Simulation summary

Crystal, Case, Theory, Remark, Result
AlGaSb₂(110) contacted by Gd, -, r²SCAN, -, interfacial energy -2.31 J m⁻²
MnO(100) (Fm-3m)/ZnGa₂Te₄(100) (I-4), -, r2SCAN+rVV10 with HSE06 band edges, -, hole barrier from MnO into ZnGa₂Te₄ -0.99 eV; electron barrier from ZnGa₂Te₄ into MnO 0.48 eV
InP(100) contacted by MgB₂, -, r²SCAN, -, interfacial energy 0.93 J m⁻²
Si substituting for Ga at the Pt(311)/GaN(10-10) interface, 2D concentration of 2.02×10¹⁴ atoms per cm², HSE, a lone dopant may differ; an idealized interface; the same calculation in r2SCAN failed its lab check on Si and Ge, "ΔE (substituting for Ga in bulk GaN, relative to the main interface site) 2.00 eV; energy to move the dopant from the main interface site to the Ga site in the third atomic layer of GaN 0.43 eV; site energy when replacing gallium in the second atomic layer of GaN, with the main interface site taken as zero 0.00 eV"
ML ZrS₂ on a VSe₂ electrode, -, r2SCAN+rVV10, -, unrelaxed work of adhesion 0.264 J m⁻²; interfacial spacing 3.33 Å; contact work function 5.225 eV; vacuum-level shift ΔE_vac upon sheet adsorption 0.180 eV
W(110) on CaWO4(112) (scheelite structure), -, r2SCAN+rVV10 with HSE06 band edges, the interface didn't stay intact, Ec − EF at the interface 1.41 eV
Sb in place of Si at the interface of Er3Si5(11-21) on Si(001), 1.69×10¹⁴ per cm², r²SCAN, a nearly equal site gives another shift; a lone dopant may differ; an idealized interface; this method failed its lab check, "energy with respect to the main interfacial site when replacing Si in the silicon interior 1.44 eV; ΔE (substituting for Si in Si atomic layer 7, with respect to the main interfacial site) 1.31 eV; site energy when replacing a host atom in the third silicon atomic layer, with the main interface site taken as zero 0.94 eV; energy change on moving the impurity from the main interface site to a substitutional site in the first silicon atomic layer 0.00 eV; energy to move the dopant from the main interface site to the Si site in the third atomic layer of Er₃Si₅ 0.06 eV; ΔE (substituting for Si in bulk Er₃Si₅, relative to the main interface site) 0.40 eV"
a-Nb₀.₉B₀.₁O₁.₇₅N₀.₄₄ gate dielectric on GaN, -, dielectric-dependent PBE0, a learned potential made the glass, calculated insulator band gap 3.988 eV
Sb(0001) (R-3m)/BaTiF₆(11-20) (R-3m), -, r2SCAN+rVV10, -, d_min (film–substrate) 3.06 Å; interfacial dipole shift -0.65 eV
YGe(001) (Cmcm)/Nb₃Si(100) (P4₂/n), -, r2SCAN+rVV10, -, separation work 2.73 J m⁻²; d_min (film–substrate) 2.54 Å; work function difference (YGe minus Nb₃Si) -0.60 eV
BaTiO3/KTa0.5Nb0.5O3 on SrTiO3(001), -, a dielectric-dependent hybrid + SOC, -, hole barrier from BaTiO₃ into KTa₀.₅Nb₀.₅O₃ 0.490 eV; calculated energy gap of BaTiO₃ 3.203 eV; calculated energy gap of KTa₀.₅Nb₀.₅O₃ 3.378 eV
ZnO(10-10) contacted by Nb₃Se₄, -, r2SCAN with HSE06 band edges, this method failed its lab check, Ec − EF at the interface 0.31 eV; EF − Ev at the interface 2.19 eV